When Tutton salt K$_{2}$Mg(SO$_{4}$)$_{2}$·6H$_{2}$O is calculated with r²SCAN, the bulk modulus is 27 GPa. When BiGa3(BO3)4 (R32) is calculated with r²SCAN, the shear modulus is 71.6 GPa, the Young's modulus is 191 GPa, the Poisson ratio is 0.33, the density is 5.55 g/cm³, the hydrostatic bulk modulus is 182 GPa and the universal anisotropy index is 0.56.